Calculated properties

r2SCAN on HSE06 geometries gives W on Hf's site in HfO2 in Pca21 (charge 0, spin 1, about C1 symmetry, nucleus: Hf with 7 O at 2.03 to 2.27 Å, 3.39 Å from the atom with the most spin) (remark: the electron may be partly the host's own) a net unpaired spin inside the atomic Voronoi polyhedron of 0.007 electrons. PBEsol on r2SCAN geometries gives an Rh atom inserted into amorphous Sc2O3 (charge +1, mean over cells) (remark: not checked against measurements; a learned potential made the glass; the glass settles at the lowest site, which raises the barrier) a migration barrier over 10 Å from the lowest-energy site of 2.59 eV. r2SCAN on PBEsol geometries predicts that randomly placed S atoms on W sites in W in Im-3m (12.0 per 100 lattice sites) (remark: not fully relaxed) has a rough proportion of the projected density of states (PDOS) at the Fermi energy due to tungsten of 97 % and a rough proportion of the projected density of states (PDOS) at the Fermi energy due to sulfur of 3 %. r2SCAN predicts that Ta on Hf's site next to a vacancy of O in HfZrO4 in Pc (polar orthorhombic phase, Hf and Zr in alternate (001) planes, charge -3, on the O site with 2 Zr at 2.04 to 2.16 Å and 1 Hf at 2.13 Å) (remark: such values missed their lab check) has an initial-state ΔBE(O 1s) vs. defect-free crystal (single atom at r = 2.2 Å from defect center) of -0.26 eV, an initial-state O 1s core-level shift (CLS, binding-energy scale) from the perfect lattice for one atom in the shell 2.4 Å from the defect center, ranked 3rd of the shell's 3 site classes by decreasing value of -0.33 eV, an O 1s BE shift vs. defect-free bulk in the initial-state approximation (single atom 2.4 Å from the defect centre, 2nd highest in value of 3 environments at this distance) of -0.20 eV, an initial-state O 1s core-level binding-energy shift relative to the perfect crystal (single atom 2.4 Å from the defect center, highest value among 3 inequivalent sites at that distance) of 0.04 eV, an initial-state ΔBE(O 1s) vs. defect-free crystal (single atom at r = 2.5 Å from defect center) of -0.43 eV and an O 1s binding energy shift from the defect-free crystal in the initial-state approximation, for one atom 3.2 Å from the defect centre (lower value of 2 site types at this distance) of -0.41 eV. HSE06 on r2SCAN geometries predicts that an O atom (neighbours Zn at 1.90 Å (which has 3 O), Zn at 1.91 Å (3 O), Zn at 1.98 Å (5 O), In at 2.23 Å (5 O); 3.08 Å from the defect) at an O vacancy (charge +2; the missing O was bonded to 4 Zn; nearest metals Zn at 2.5 Å, Zn at 2.6 Å, Zn at 2.6 Å, Zn at 2.9 Å and Zn at 3.0 Å) in amorphous indium gallium zinc oxide with an atomic ratio of In:Ga:Zn = 5:1:6 (remark: such values missed their lab check; a learned potential made the glass; the sign means little, as η is near 1) has a nuclear quadrupole coupling constant C_Q of ¹⁷O of 1.73 MHz and an EFG asymmetry parameter η of 0.91. r2SCAN with half a core hole predicts that the mean spectrum of 8 random O atoms in amorphous gallium zinc oxide with an atomic Ga:Zn ratio of 1:5 (defect-free, quenched sample 2, 1 eV broadening, energy scale calibrated to ZnO's measured peak) (remark: not checked against measurements; a learned potential made the glass) has an O K-edge absorption cross section at the 1st of 2 peaks of 1.02 Mb and an O K-edge XAS intensity at the top of peak 2 of 2 (as a cross section) of 1.10 Mb. PBEsol ΔSCF on r2SCAN+rVV10 geometries predicts that an F atom (in F3S, which has no bond to the surface; bonded to S; F-S 1.58 Å; one of 2 alike) of reacted SF6 (split into F3S (with no bond to the surface), 2 × F (on In) and F (on P)) on bare InP(110) (coverage 0.68 per nm²) (remark: its lab check passed, but had no case like this; other products may be lower; less sure, as electrons probably drifted into a level that the hole pulls down) has a F 1s binding energy (referenced to the vacuum level of the adsorbate-free surface, calibrated to one measured line) of 692.71 eV. G0W0@ωB97X-D3(BJ)//ωB97X-D3(BJ) predicts that gaseous RhCp(CO)(CNMe) (name: carbonyl(cyclopentadienyl)(methyl isocyanide)rhodium) (remark: not checked against measurements) has a binding energy of the occupied level numbered 13 from the HOMO, degenerate sets counted once of 15.0 eV, a binding energy of the occupied level numbered 14 from the HOMO, degenerate sets counted once of 16.4 eV, a binding energy of the occupied level numbered 15 from the HOMO, degenerate sets counted once of 17.3 eV, a binding energy of the occupied level numbered 16 from the HOMO, degenerate sets counted once of 17.8 eV, a binding energy of the occupied level numbered 17 from the HOMO, degenerate sets counted once of 18.0 eV and a binding energy of the occupied level numbered 18 from the HOMO, degenerate sets counted once of 18.6 eV. ωB97X-D3(BJ) predicts that the reactant-side complex (gas-phase protolysis, Ta(CH3O)(CH3)2Cl2 + CH3OH → Ta(CH3O)2(CH3)Cl2 + CH4) (singlet) has a separation of the hydrogen and carbon atoms between which the reaction forms a bond of 2.32 Å and a H–C Mayer BO (bond made in the reaction) of 0.00. r2SCAN gives C on As's site next to interstitial H in cubic BAs in F-43m (charge 0, C3v symmetry, local vibrational mode: the 9th highest of 9, degenerate, in a phonon gap) a fractional contribution to the mode kinetic energy from a B neighbour 1.42 Å away from the H of the defect of 0.35, a proportion of the vibrational mode's kinetic energy localised on the carbon of the defect of 0.29, a largest single-atom fractional contribution to the mode kinetic energy among the 3 B neighbors 1.70 Å away from the C of the defect of 0.10, a fraction of the mode's kinetic energy on a B atom 1.70 Å from the defect's C atom (2nd largest fraction among 3 such atoms) of 0.05, a kinetic energy fraction of the mode localised on the 3rd largest contributor of the 3 B neighbours at 1.70 Å from the defect C of 0.04 and an angle between ⟨110⟩ and the displacement of the defect C atom of 9 deg. r2SCAN with semicore states gives an O atom (bonded to 2 In and 1 Ga at 1.83 to 2.10 Å) in amorphous indium gallium oxide with an atomic In:Ga ratio of 1:2 (defect-free, quenched sample 8) (remark: such values missed their lab check; a learned potential made the glass) a nuclear quadrupole coupling constant C_Q of ¹⁷O of 5.90 MHz. HSE06 (partly with r2SCAN force constants) + T-matrix gives O-site H (H_O) in alpha-Al2O3 (charge -2, 1 unpaired electron, H relaxed off the site, like an interstitial beside a vacancy) (remark: not checked against measurements; the defect's scattering is probably a little low; a charged defect's resonance can depend on the cell's size; leaves out scattering by the defect's spin or reorientation) a first (lowest) phonon-scattering resonance frequency, from phase shifts, whether sharp or broad of 4.1 THz.